Calculated properties

At the vdW-DF2 level, BaZnCu [No. 187] shows a N(E) within ~0.2 eV of EF of 0.682 states/eV per atom and a Fermi velocity averaged over the Fermi surface of 5.174 10⁵ m/s. According to WC, SrAuAg [No. 187] has a N(E) within ~0.2 eV of EF of 0.344 states/eV per atom and a Fermi velocity averaged over the Fermi surface of 7.382 10⁵ m/s. At the DFT-PBEsol level, LaPdMnGe₂ [No. 119] (at 20 GPa) shows a N(E) within ~0.2 eV of EF of 0.764 states/eV per atom, an electron spin polarization in an energy window around EF of -2.12 % and a maximum spin magnetic moment on a single atom of 2.820 μ_B. According to hybrid DFT (HSE06), DyRuSi₃ [No. 107] (remark: doubtful) has a N(E) within ~0.2 eV of EF of 0.301 states/eV per atom. At the HISS level, MgHf₃O₄ [No. 221] (on the lattice of MgHf3N4) shows a N(E) within ~0.2 eV of EF of 0.445 states/eV per atom. According to SCAN+rVV10, TiTaWPt [No. 216] has a N(E) within ~0.2 eV of EF of 0.821 states/eV per atom and a Fermi velocity averaged over the Fermi surface of 3.603 10⁵ m/s. At the BEEF-vdW level, RuRhPt₂ [No. 123] shows a N(E) within ~0.2 eV of EF of 1.703 states/eV per atom, a Fermi velocity averaged over the Fermi surface of 3.227 10⁵ m/s, a Voigt–Reuss–Hill shear modulus of 117.4 GPa, a Young's modulus (Voigt–Reuss–Hill average) of 303.2 GPa, an elastic stiffness coefficient c11 of 366.4 GPa and an elastic stiffness coefficient c12 of 171.0 GPa. At the HSE12s level, Sc₃Se₂S [No. 71] (+2% uniaxial strain along [001]) shows a N(E) within ~0.2 eV of EF of 0.426 states/eV per atom, an energy relative to the unstrained structure of 2.354 meV atom⁻¹ and a σ_uniaxial (tensile > 0) of 1.927 GPa. At the r2SCAN+SOC level, TiMoS4 [R3m] (-2.4% uniaxial strain along [1-100], other dimensions held) shows a N(E) within ~0.2 eV of EF of 0.229 states/eV per atom. At the DFT-PBEsol level, YTiNi₄Ga₂ [No. 187] shows a N(E) within ~0.2 eV of EF of 0.740 states/eV per atom, a Voigt–Reuss–Hill shear modulus of 51.14 GPa, a Young's modulus (Voigt–Reuss–Hill average) of 136.2 GPa, an elastic stiffness coefficient c11 of 238.6 GPa, an elastic stiffness coefficient c12 of 114.6 GPa and an elastic stiffness coefficient c13 of 83.95 GPa. According to hybrid DFT (HSE06), Pt₂Pd₂Mg [No. 71] has a N(E) within ~0.2 eV of EF of 0.489 states/eV per atom. According to DFT-PBEsol, La2RhGe [Amm2] has a N(E) within ~0.2 eV of EF of 0.888 states/eV per atom, a Fermi velocity averaged over the Fermi surface of 2.882 10⁵ m/s, a Voigt–Reuss–Hill shear modulus of 17.83 GPa, a Young's modulus (Voigt–Reuss–Hill average) of 49.45 GPa, a directionally averaged bare plasma frequency of 3.147 eV and a ρ0λ averaged over transport directions of 15.44 10⁻¹⁶ Ω m². At the hybrid DFT (HSE06) level, WRuCoNi [No. 47] shows a N(E) within ~0.2 eV of EF of 0.445 states/eV per atom, an electron spin polarization in an energy window around EF of 27.54 % and a maximum spin magnetic moment on a single atom of 1.964 μ_B. At the DFT-PBEsol level, RuPt [No. 51] shows a N(E) within ~0.2 eV of EF of 1.530 states/eV per atom, a Fermi velocity averaged over the Fermi surface of 3.111 10⁵ m/s, a directionally averaged bare plasma frequency of 6.277 eV and a ρ0λ averaged over transport directions of 5.341 10⁻¹⁶ Ω m². According to SCAN, ScTaMo₄ [No. 216] has a N(E) within ~0.2 eV of EF of 0.471 states/eV per atom. At the DFT-PBEsol level, MnFe₂ZnN [No. 123] (+1% biaxial strain in the (110) plane) shows a N(E) within ~0.2 eV of EF of 0.813 states/eV per atom, an electron spin polarization in an energy window around EF of -12.95 %, a maximum spin magnetic moment on a single atom of 1.404 μ_B, an energy relative to the unstrained structure of 2.519 meV atom⁻¹ and an average in-plane stress (σxx + σyy)/2 (tensile > 0) of 4.043 GPa. At the optB88-vdW level, 1T-TiTe₂ [No. 164] (+4.5% shear strain between [1-100] and [0001]) shows a N(E) within ~0.2 eV of EF of 0.496 states/eV per atom, a Fermi velocity averaged over the Fermi surface of 3.533 10⁵ m/s, an energy relative to the unstrained structure of 2.310 meV atom⁻¹ and a shearing stress of 0.608 GPa. According to DFT-PBEsol, In₂S [No. 166] has a N(E) within ~0.2 eV of EF of 0.343 states/eV per atom. At the DFT-PBEsol level, Ta₂Pd [No. 140] shows a N(E) within ~0.2 eV of EF of 0.957 states/eV per atom, a Voigt–Reuss–Hill shear modulus of 70.29 GPa, a Young's modulus (Voigt–Reuss–Hill average) of 191.3 GPa, a directionally averaged bare plasma frequency of 3.671 eV, a ħω_p,ab of 3.265 eV and a Drude plasma energy ħω_p along the c axis of 4.372 eV. According to DFT (r2SCAN), LaIr₃Zn₂ [No. 191] has a N(E) within ~0.2 eV of EF of 0.719 states/eV per atom, a directionally averaged bare plasma frequency of 4.453 eV, a ħω_p,ab of 3.537 eV, a Drude plasma energy ħω_p along the c axis of 5.870 eV, a ρ0λ averaged over transport directions of 12.51 10⁻¹⁶ Ω m² and a basal-plane ρλ of 17.47 10⁻¹⁶ Ω m². At the hybrid DFT (HSE06) level, CuGeAsTe [R3m] shows a N(E) within ~0.2 eV of EF of 0.174 states/eV per atom and a Fermi velocity averaged over the Fermi surface of 4.483 10⁵ m/s. According to hybrid DFT (HSE06), Y3CuAl3Sn2 [P-62m] has a N(E) within ~0.2 eV of EF of 0.368 states/eV per atom. At the hybrid DFT (HSE06) level, In₄AuCu [No. 97] shows a N(E) within ~0.2 eV of EF of 0.282 states/eV per atom. According to DFT (r2SCAN), ordered Ba₀.₅Sr₀.₅NiRuGe₂ [No. 21] has a N(E) within ~0.2 eV of EF of 0.318 states/eV per atom.